Computed values

Tin-119 Mössbauer spectra of Au-Al-Sn compound AuAlSn [C2/m] was studied in r2SCAN, where its Sn isomer shift relative to CaSnO₃ or SnO₂ equals 2.57 mm/s, its nuclear quadrupole splitting of Sn equals 0.13 mm/s, its Vzz(Sn) equals -1.53 ×10²¹ V/m² and its asymmetry parameter η of the Sn EFG tensor equals 0.22. Tin-119 Mössbauer spectra of nickel tin telluride (Ni₃SnTe₅) [P2/m] was studied in r2SCAN, where its Sn isomer shift relative to CaSnO₃ or SnO₂ equals 2.54 mm/s, its nuclear quadrupole splitting of Sn equals -0.96 mm/s, its Vzz(Sn) equals 11.1 ×10²¹ V/m² and its asymmetry parameter η of the Sn EFG tensor equals 0.50. Within r2SCAN, the 119Sn Mössbauer spectrum of LaRh2Sn [R-3m] is found to have a Sn isomer shift relative to CaSnO₃ or SnO₂ of 1.61 mm/s, a nuclear quadrupole splitting of Sn of -1.44 mm/s, a Vzz(Sn) of 17.3 ×10²¹ V/m² and an asymmetry parameter η of the Sn EFG tensor of 0.00. Tin-119 Mössbauer spectra of Ag2 Se2 Sn1 Te1 [Cmc2₁] was studied in r2SCAN+rVV10, where its Sn isomer shift relative to CaSnO₃ or SnO₂ equals 1.83 mm/s, its nuclear quadrupole splitting of Sn equals 0.90 mm/s, its Vzz(Sn) equals -9.89 ×10²¹ V/m² and its asymmetry parameter η of the Sn EFG tensor equals 0.79. Within r2SCAN, tin-119 Mössbauer spectra of Hf-Fe-Sn compound HfFeSn [P6̄2m] is found to have a Sn isomer shift relative to CaSnO₃ or SnO₂ of 1.52 mm/s, a nuclear quadrupole splitting of Sn of -0.76 mm/s and a Vzz(Sn) of 9.04 ×10²¹ V/m². Within r2SCAN, tin-119 Mössbauer spectra of Sr-Ca-Ga-Sn compound SrCaGaSn [Amm2] is found to have a Sn isomer shift relative to CaSnO₃ or SnO₂ of 1.88 mm/s, a nuclear quadrupole splitting of Sn of -0.64 mm/s, a Vzz(Sn) of 7.35 ×10²¹ V/m² and an asymmetry parameter η of the Sn EFG tensor of 0.59. Within r2SCAN+rVV10, tin-119 Mössbauer spectra of As1 I5 Sn1 [P1̄] is found to have a Sn isomer shift relative to CaSnO₃ or SnO₂ of 3.78 mm/s, a nuclear quadrupole splitting of Sn of 0.35 mm/s, a Vzz(Sn) of -4.09 ×10²¹ V/m² and an asymmetry parameter η of the Sn EFG tensor of 0.35. Within r2SCAN, the 119Sn Mössbauer spectrum of La2GaSn [P21/m] is found to have a Sn isomer shift relative to CaSnO₃ or SnO₂ of 1.87 mm/s, a nuclear quadrupole splitting of Sn of 0.93 mm/s, a Vzz(Sn) of -9.97 ×10²¹ V/m² and an asymmetry parameter η of the Sn EFG tensor of 0.89.